DFT results

Formula  Symmetry  Theory  Result
LaRh4Sn6  I-42m  mBEEF  mean density of states in a window of roughly ±0.4 eV centred on E_F 0.410 states/eV per atom
monoclinic MgAl2GeO6  C2/c, no. 15  DFT (PBEsol)  bulk elastic modulus 101 GPa